DFT results

Compound & System & Theory & Remark & Molecular adsorption energy (negative if bound) [eV] \\
\hline
amorphous HfO2 with 6.7 OH per nm² & H2O adsorbed on a full inhibitor layer of ethanol (bound by EtOH + OH* → C2H5O* + H2O; 5.9 per nm²), 1.19 nm² cell & rev-vdW-DF2//r2SCAN+rVV10 & r2SCAN+rVV10 missed its lab check on layers' densities and losses; one patch of a glass that a learned potential made; the reference surface relaxed to a lower form & -0.97 \\
bare Ru(0001) slab & dichlorobis(cyclopentadienyl)hafnium adsorbed on a full inhibitor layer of acetylacetone (enol) (bound by Hacac → C5H7O2* + ½ H2; 2.5 per nm²), less one molecule per cell,, 1.57 nm² cell & rev-vdW-DF2//r2SCAN+rVV10 & not checked against measurements & -0.89 \\
bare W(110) slab & bis(ethylbenzene)molybdenum adsorbed on a full inhibitor layer of bis(dimethylamino)dimethylsilane (bound by SiMe2(NMe2)2 → SiC4H12N* + C2H6N*; 1.3 per nm²), less one molecule per cell,, 1.48 nm² cell & r2SCAN+rVV10 & not checked against measurements; a structure isn't fully relaxed; crowded by its periodic images & -3.01 \\
bare Mo(110) slab & H2 adsorbed on a full inhibitor layer of acetic acid (bound by AcOH → C2H3O* + O* + ½ H2; 3.9 per nm²), 1.54 nm² cell & rev-vdW-DF2//r2SCAN+rVV10 & r2SCAN+rVV10 missed its lab check on layers' densities and losses & -0.08 \\
amorphous Si3N4 with 4.3×10¹⁴ cm⁻² NH2 and 4.3×10¹⁴ cm⁻² NH & 1,3-diisopropylimidazol-2-ylidene adsorbed, 2.33 nm² cell & r2SCAN+rVV10 & not checked against measurements; one patch of a glass that a learned potential made; the slab has a lower form & -1.09 \\
amorphous SiO2 film surface with an areal OH density of 4.1/nm² & RuO4 adsorbed on a full inhibitor layer of CF3COOH (bound by CF3COOH + OH* → C2O2F3* + H2O; 3.4 per nm²), less one molecule per cell,, 1.45 nm² cell & HSE06-D3(BJ)//r2SCAN+rVV10 & not checked against measurements; one patch of a glass that a learned potential made; the slab has a lower form & -0.51 \\
pristine TiN(100) & (benzene)(1,3-cyclohexadiene)ruthenium adsorbed on a full inhibitor layer of bis(dimethylamino)dimethylsilane (bound by SiMe2(NMe2)2 → SiC4H12N* + C2H6N*; 1.1 per nm²), less one molecule per cell,, 1.78 nm² cell & r2SCAN+rVV10 & not checked against measurements & -0.97 \\
amorphous Al2O3 film surface with an areal OH density of 7.2/nm² & tetrakis(dimethylamido)hafnium adsorbed on a full inhibitor layer of butylphosphonic acid (bound by BuPO3H2 + OH* → PC4H10O3* + H2O; 5.4 per nm²), less one molecule per cell,, 1.11 nm² cell & rev-vdW-DF2//r2SCAN+rVV10 & not checked against measurements; one patch of a glass that a learned potential made; the reference layer relaxed to a lower form; the slab has a lower form & -0.79 \\
bare Cu(111) slab & H2O adsorbed on a full inhibitor layer of benzotriazole (bound by benzotriazole → C6H4N3* + ½ H2; 4.7 per nm²), 1.48 nm² cell & rev-vdW-DF2//r2SCAN+rVV10 & r2SCAN+rVV10 missed its lab check on layers' densities and losses; includes a rearrangement of the surface & -0.34 \\
bare Co(0001) slab & tetrakis(dimethylamido)hafnium adsorbed on a full inhibitor layer of acetic acid (bound by AcOH → C2H3O2* + ½ H2; 6.8 per nm²), 1.47 nm² cell & rev-vdW-DF2//r2SCAN+rVV10 & not checked against measurements & -0.56 \\
hydroxylated monoclinic ZrO2(-111) with 4.5 bridging OH nm⁻² & H2O adsorbed on a full inhibitor layer of acetic acid (bound by AcOH + OH* → C2H3O2* + H2O; 4.5 per nm²), 1.33 nm² cell & r2SCAN+rVV10 & this method missed its lab check on layers' densities and losses & -1.24 \\
(0001)-oriented wurtzite ZnO with a hydroxyl-terminated surface carrying 5.6 bridged OH groups/nm² & tetrakis(dimethylamido)hafnium adsorbed, 1.08 nm² cell & rev-vdW-DF2//r2SCAN+rVV10 & not checked against measurements; includes a rearrangement of the surface; the polar slab has an unscreened field & -2.85 \\
amorphous WO3 with 4.1 OH per nm² (a model of tungsten's native oxide) & bis(ethylcyclopentadienyl)ruthenium adsorbed on a full inhibitor layer of acetic acid (bound by AcOH + OH* → C2H3O2* + H2O; 3.4 per nm²), less one molecule per cell,, 1.46 nm² cell & rev-vdW-DF2//r2SCAN+rVV10 & not checked against measurements; its electronic state is in doubt; one patch of a glass that a learned potential made & -0.88 \\
native copper oxide modeled as Cu2O(100) with 5.6 bridging OH nm⁻² & WCl5 adsorbed, 1.43 nm² cell & optB88-vdW//r2SCAN+rVV10 & not checked against measurements; a lower, reacted state exists; an electron probably moves on adsorption; includes a rearrangement of the surface & -1.76 \\
(110)-oriented silicon terminated with one hydrogen per topmost surface atom & aniline adsorbed, 1.25 nm² cell & ωB97M-V//r2SCAN+rVV10 & not checked against measurements & -0.58 \\